Computed values

According to r2SCAN meta-GGA, an In atom (bonded to 5 O; 3.50 Å from the defect) at an O vacancy holding one H (charge +1; as H on metal; the missing O was bonded to 1 In and 2 Ga; nearest metals Ga at 2.1 Å, In at 2.3 Å, Ga at 2.7 Å, Ga at 3.3 Å and In at 3.5 Å) in amorphous In-Ga oxide (In:Ga = 3:1) (remark: such values missed their lab check, which had only other elements; a learned potential made the glass) has a ¹¹⁵In nuclear quadrupole coupling constant (C_Q) of -197 MHz and an electric field gradient asymmetry parameter of 0.58.

According to HSE06 on r²SCAN geometries, an In atom (bonded to 6 O; 2.98 Å from the defect) at an O vacancy holding two H (charge +2; as one H on metal and a hydroxyl; the missing O was bonded to 1 In, 1 Ga and 1 Zn; nearest metals Zn at 1.9 Å, Ga at 2.0 Å, In at 2.5 Å, Ga at 2.7 Å and Ga at 3.1 Å) in InGaZnO4 (amorphous) (remark: such values missed their lab check, which had only other elements; a learned potential made the glass; the sign means little, as η is near 1) has a ¹¹⁵In nuclear quadrupole coupling constant (C_Q) of -177 MHz.

According to r2SCAN meta-GGA, an In atom (bonded to 6 O; 2.87 Å from the defect) at interstitial H (charge +1; as a hydroxyl; nearest metals In at 2.6 Å, Ga at 2.6 Å, In at 2.7 Å, Ga at 2.8 Å and In at 2.8 Å) in amorphous mixed oxide of indium, gallium and zinc in the atomic proportions 2:1:1 (remark: such values missed their lab check, which had only other elements; a learned potential made the glass) has a ¹¹⁵In nuclear quadrupole coupling constant (C_Q) of -365 MHz and an electric field gradient asymmetry parameter of 0.21.

According to r2SCAN meta-GGA, an In atom (bonded to 6 O; 2.70 Å from the defect) at interstitial H (charge +1; as a hydroxyl; nearest metals In at 2.5 Å, In at 2.5 Å, In at 2.6 Å, In at 2.7 Å and In at 2.8 Å) in In2O3 (amorphous) (remark: such values missed their lab check, which had only other elements; a learned potential made the glass) has a ¹¹⁵In nuclear quadrupole coupling constant (C_Q) of 211 MHz and an electric field gradient asymmetry parameter of 0.08.